Simulation summary

## Sr4Ce3PaN8 (R-3m, no. 166)
r2SCAN results
Ce 5d orbital occupancy per atom: 1.6
DOS-weighted average of E − EF over occupied Ce 5d states: -3.01 eV
Ce 4f orbital occupancy per atom: 1.0
DOS-weighted average of E − EF over occupied Ce 4f states: -1.53 eV
Pa 6d orbital occupancy per atom: 1.9
DOS-weighted average of E − EF over occupied Pa 6d states: -3.38 eV

## Zr3CoNi (C2/m, no. 12)
r2SCAN results
Zr 4d orbital occupancy per atom: 3.1
DOS-weighted average of E − EF over occupied Zr 4d states: -1.99 eV
Co 3d orbital occupancy per atom: 7.9
DOS-weighted average of E − EF over occupied Co 3d states: -2.08 eV
Ni 3d orbital occupancy per atom: 8.8
DOS-weighted average of E − EF over occupied Ni 3d states: -2.47 eV

## KTlTaBr6 (P-31c, no. 163)
r2SCAN+rVV10 results
Br 4p orbital occupancy per atom: 5.4
mean energy of the filled bromine 4p states measured from the valence band edge: -3.78 eV

## C36H36N2O3Zn (C2, no. 5)
r2SCAN+rVV10 results
C 2p orbital occupancy per atom: 2.8
mean energy of the filled carbon 2p states measured from the valence band edge: -5.26 eV
O 2p orbital occupancy per atom: 4.7
mean energy of the filled oxygen 2p states measured from the valence band edge: -3.97 eV

## SrMgSnCl6 (P4_2nm, no. 102)
r2SCAN+rVV10 results
Sn 5s orbital occupancy per atom: 2.0
mean energy of the filled tin 5s states measured from the valence band edge: -4.30 eV
Sn 5p orbital occupancy per atom: 1.3
Cl 3p orbital occupancy per atom: 5.7
mean energy of the filled chlorine 3p states measured from the valence band edge: -2.42 eV

## rhombohedral Y2Fe17N3 (R-3m, no. 166)
r2SCAN results
Y 4d orbital occupancy per atom: 2.1
DOS-weighted average of E − EF over occupied Y 4d states: -2.65 eV
Fe 3d orbital occupancy per atom: 6.7
DOS-weighted average of E − EF over occupied Fe 3d states: -2.69 eV
N 2p orbital occupancy per atom: 4.3
DOS-weighted average of E − EF over occupied N 2p states: -5.56 eV

## Y2Sn3Sb (I4_1/amd, no. 141)
r2SCAN results
Y 4d orbital occupancy per atom: 2.2
DOS-weighted average of E − EF over occupied Y 4d states: -2.15 eV
Sn 5s orbital occupancy per atom: 1.4
DOS-weighted average of E − EF over occupied Sn 5s states: -7.15 eV
Sn 5p orbital occupancy per atom: 2.7
DOS-weighted average of E − EF over occupied Sn 5p states: -2.51 eV

## CaLa2Ga3 (P4/mmm, no. 123)
r2SCAN results
Ga 4p orbital occupancy per atom: 2.2
DOS-weighted average of E − EF over occupied Ga 4p states: -1.44 eV